Simulation summary

With SOGGA, we obtain for CoSn4 (P4/nbm) a calculated band gap E_g of 0.00 eV.